Computed values

Formula & Case & Functional & Remark & Result \\
\hline
gaseous Mo(C2H4)(CO)5⁻ & doublet, in loosely held pieces, anion of: pentacarbonyl(ethylene)molybdenum & ωB97X-D3(BJ) & - & net atomic charge of molybdenum in the Hirshfeld scheme 0.14 e; net Hirshfeld spin population at the Mo site 0.28 \\
gaseous Mo(C6H6)(CO)3⁻ & doublet, anion of: (benzene)tricarbonylmolybdenum & ωB97X-D3(BJ) & - & net atomic charge of molybdenum in the Hirshfeld scheme 0.28 e; Hirshfeld charge on the benzene ligand -0.45 e; lowest carbonyl ligand Hirshfeld charge q(CO) -0.28 e; max. signed Hirshfeld charge on one CO ligand -0.26 e; net Hirshfeld spin population at the Mo site 0.07; Hirshfeld spin population on the benzene ligand 0.87 \\
gaseous Mo(NH2)2 & name: diamidomolybdenum & ωB97X-D3(BJ) & - & net atomic charge of molybdenum in the Hirshfeld scheme 0.42 e; Hirshfeld q(NH2) per ligand -0.21 e; net Hirshfeld spin population at the Mo site 3.81; Hirshfeld spin population on each NH2 ligand 0.09 \\
gaseous Mo(CO)4(PMe3)⁺ & doublet, cation of: tetracarbonyl(trimethylphosphine)molybdenum & ωB97X-D3(BJ) & - & net atomic charge of molybdenum in the Hirshfeld scheme 0.38 e; lowest carbonyl ligand Hirshfeld charge q(CO) 0.02 e; max. signed Hirshfeld charge on one CO ligand 0.10 e; Hirshfeld charge on the trimethylphosphine ligand 0.43 e; net Hirshfeld spin population at the Mo site 0.73; lowest Hirshfeld spin population among the carbonyl ligands 0.00 \\
gaseous Mo(EtCp)⁻ & septet, anion of: (ethylcyclopentadienyl)molybdenum & ωB97X-D3(BJ) & - & net atomic charge of molybdenum in the Hirshfeld scheme -0.41 e; total Hirshfeld charge of the C2H5C5H4 fragment -0.59 e; net Hirshfeld spin population at the Mo site 5.54; Hirshfeld spin population on the ethylcyclopentadienyl ligand 0.46 \\
gaseous MoCl5(NHMe)⁺ & doublet, cation of: pentachloro(methylamido)molybdenum & ωB97X-D3(BJ) & the ion is at best metastable & net atomic charge of molybdenum in the Hirshfeld scheme 0.77 e; least positive Hirshfeld charge at a single Cl center -0.04 e; highest Hirshfeld charge on any Cl atom 0.05 e; Hirshfeld charge on the methylamido ligand 0.29 e; net Hirshfeld spin population at the Mo site -0.02; least positive Hirshfeld spin population of any chlorine atom -0.02 \\
gaseous MoO2EtCl⁺ & doublet, cation of: chloro(ethyl)dioxomolybdenum & ωB97X-D3(BJ) & - & net atomic charge of molybdenum in the Hirshfeld scheme 1.01 e; Hirshfeld atomic charge of each O -0.22 e; charge on the ethyl moiety from Hirshfeld population analysis 0.47 e; net atomic charge of chlorine in the Hirshfeld scheme -0.04 e; net Hirshfeld spin population at the Mo site 0.21; Hirshfeld N$_{α}$ − N$_{β}$ for each O atom 0.05 \\
gaseous Mo(cod)⁺ & quartet, cation of: (1,5-cyclooctadiene)molybdenum & ωB97X-D3(BJ) & a ground state's spin is unsure & net atomic charge of molybdenum in the Hirshfeld scheme 0.72 e; Hirshfeld charge on the 1,5-cyclooctadiene ligand 0.28 e; net Hirshfeld spin population at the Mo site 2.72; Hirshfeld spin population on the 1,5-cyclooctadiene ligand 0.28 \\
gaseous MoI & name: molybdenum monoiodide & ωB97X-D3(BJ) & - & net atomic charge of molybdenum in the Hirshfeld scheme 0.29 e; net atomic charge of iodine in the Hirshfeld scheme -0.29 e; net Hirshfeld spin population at the Mo site 4.85; net Hirshfeld spin population at the I site 0.15 \\
gaseous Mo(CO)4(NMe3)⁺ & doublet, rearranged, cation of: tetracarbonyl(trimethylamine)molybdenum & ωB97X-D3(BJ) & - & net atomic charge of molybdenum in the Hirshfeld scheme 0.37 e; net Hirshfeld spin population at the Mo site 0.68 \\
gaseous Mo(iPrCp) & name: (isopropylcyclopentadienyl)molybdenum & ωB97X-D3(BJ) & - & net atomic charge of molybdenum in the Hirshfeld scheme 0.19 e; Hirshfeld charge on the isopropylcyclopentadienyl ligand -0.19 e; net Hirshfeld spin population at the Mo site 4.60; Hirshfeld spin population on the isopropylcyclopentadienyl ligand 0.40 \\
gaseous MoO2Cl(NEtMe)⁻ & doublet, anion of: chloro(ethylmethylamido)dioxomolybdenum & ωB97X-D3(BJ) & - & net atomic charge of molybdenum in the Hirshfeld scheme 0.69 e; Hirshfeld atomic charge of each O -0.49 e; net atomic charge of chlorine in the Hirshfeld scheme -0.36 e; NMeEt ligand charge (Hirshfeld) -0.35 e; net Hirshfeld spin population at the Mo site 0.78; Hirshfeld N$_{α}$ − N$_{β}$ for each O atom 0.02 \\
gaseous Mo(PMe3)⁺ & sextet, cation of: (trimethylphosphine)molybdenum & ωB97X-D3(BJ) & - & net atomic charge of molybdenum in the Hirshfeld scheme 0.52 e; Hirshfeld charge on the trimethylphosphine ligand 0.48 e; net Hirshfeld spin population at the Mo site 4.82; PMe3 Hirshfeld spin population 0.18 \\
gaseous Mo(OAc)2⁺ & quartet, cation of: bis(acetato)molybdenum & ωB97X-D3(BJ) & - & net atomic charge of molybdenum in the Hirshfeld scheme 0.95 e; Hirshfeld charge on each acetato ligand 0.02 e; net Hirshfeld spin population at the Mo site 2.73; Hirshfeld spin population on each acetato ligand 0.14 \\
gaseous Mo(CO)5⁻ & doublet, anion of: pentacarbonylmolybdenum & ωB97X-D3(BJ) & - & net atomic charge of molybdenum in the Hirshfeld scheme 0.10 e; lowest carbonyl ligand Hirshfeld charge q(CO) -0.26 e; max. signed Hirshfeld charge on one CO ligand -0.21 e; net Hirshfeld spin population at the Mo site 0.35; lowest Hirshfeld spin population among the carbonyl ligands -0.04; highest CO ligand spin population (Hirshfeld) 0.17 \\
gaseous MoCp2F2⁻ & quartet, rearranged, anion of: bis(cyclopentadienyl)difluoromolybdenum & ωB97X-D3(BJ) & - & net atomic charge of molybdenum in the Hirshfeld scheme 0.59 e; Hirshfeld atomic charge of each F -0.38 e; net Hirshfeld spin population at the Mo site 2.34; Hirshfeld N$_{α}$ − N$_{β}$ for each F atom 0.12 \\
gaseous Mo(NtBu)(NMe2)2⁻ & doublet, anion of: (tert-butylimido)bis(dimethylamido)molybdenum & ωB97X-D3(BJ) & - & net atomic charge of molybdenum in the Hirshfeld scheme 0.33 e; Hirshfeld charge on the NtBu ligand -0.52 e; Hirshfeld fragment charge of each dimethylamide ligand -0.40 e; net Hirshfeld spin population at the Mo site 0.93; Hirshfeld spin population of the tert-butylimido group -0.03; Hirshfeld (stockholder) spin population of each dimethylamido moiety 0.05 \\
gaseous Mo(NtBu)2Cl⁻ & singlet, anion of: bis(tert-butylimido)chloromolybdenum & ωB97X-D3(BJ) & - & net atomic charge of molybdenum in the Hirshfeld scheme 0.31 e; Hirshfeld charge on each tert-butylimido ligand -0.46 e; net atomic charge of chlorine in the Hirshfeld scheme -0.40 e \\
gaseous MoO2⁻ & quartet, anion of: molybdenum dioxide & ωB97X-D3(BJ) & - & net atomic charge of molybdenum in the Hirshfeld scheme 0.14 e; Hirshfeld atomic charge of each O -0.57 e; net Hirshfeld spin population at the Mo site 2.92; Hirshfeld N$_{α}$ − N$_{β}$ for each O atom 0.04 \\
gaseous MoF(NH2) & name: amidofluoromolybdenum & ωB97X-D3(BJ) & - & net atomic charge of molybdenum in the Hirshfeld scheme 0.51 e; net atomic charge of fluorine in the Hirshfeld scheme -0.34 e; net Hirshfeld charge on the amido (NH2) group -0.17 e; net Hirshfeld spin population at the Mo site 3.82; net Hirshfeld spin population at the F site 0.10; sum of Hirshfeld atomic spin populations over the amido ligand 0.09 \\
gaseous MoO2(NMe2)2⁺ & doublet, cation of: bis(dimethylamido)dioxomolybdenum & ωB97X-D3(BJ) & - & net atomic charge of molybdenum in the Hirshfeld scheme 0.95 e; Hirshfeld atomic charge of each O -0.32 e; minimum Hirshfeld charge of any NMe2 ligand 0.23 e; max q$_{Hirshfeld}$(NMe2 ligand) 0.45 e; net Hirshfeld spin population at the Mo site -0.13; Hirshfeld N$_{α}$ − N$_{β}$ for each O atom 0.00 \\
gaseous Mo(CO)4(PF3) & name: tetracarbonyl(trifluorophosphine)molybdenum & ωB97X-D3(BJ) & - & net atomic charge of molybdenum in the Hirshfeld scheme 0.22 e; lowest carbonyl ligand Hirshfeld charge q(CO) -0.12 e; max. signed Hirshfeld charge on one CO ligand -0.02 e; q$_{Hirshfeld}$(PF3) -0.01 e \\
gaseous Mo(SiMe3)F5⁺ & doublet, rearranged, cation of: pentafluoro(trimethylsilyl)molybdenum & ωB97X-D3(BJ) & - & net atomic charge of molybdenum in the Hirshfeld scheme 1.18 e; least positive Hirshfeld charge at a single F center -0.15 e; highest Hirshfeld charge on any F atom -0.12 e; net Hirshfeld spin population at the Mo site 0.79; least positive Hirshfeld spin population of any fluorine atom 0.01; highest Hirshfeld-partitioned spin population at a single F center 0.09 \\
gaseous MoO(NH2)⁺ & triplet, cation of: amidooxomolybdenum & ωB97X-D3(BJ) & - & net atomic charge of molybdenum in the Hirshfeld scheme 1.17 e; net atomic charge of oxygen in the Hirshfeld scheme -0.21 e; net Hirshfeld charge on the amido (NH2) group 0.04 e; net Hirshfeld spin population at the Mo site 1.90; net Hirshfeld spin population at the O site -0.02; sum of Hirshfeld atomic spin populations over the amido ligand 0.12 \\